Computed values

According to DFT-HSE06, MoNiAg2Al6 [Amm2] (at 9 GPa) has a calculated bandgap energy of 0.0 eV. At the mBJ level, orthorhombic ordered Sr$_{0.5}$Ca$_{0.5}$Y$_2$O$_4$ [Amm2, no. 38] (+2.4% biaxial strain in the (001) plane) shows a calculated bandgap energy of 4.6 eV.